InTiSc₂ (space group Cmcm, No. 63) / DFT-r2SCAN / average QTAIM charge of Sc: 1.21 e / average QTAIM charge of Ti: -0.26 e / average QTAIM charge of In: -2.17 e
Zn₃AuCu₃ (space group P1̄, No. 2) / DFT-r2SCAN / closest Cu–Cu contact distance: 2.53 Å / Cu–Zn nearest-neighbor distance: 2.54 Å / Au–Zn nearest-neighbor distance: 2.63 Å